Calculations on MgPdZn6 [C2/m] with DFT-r2SCAN yield a volume of 15.2 Å³/atom.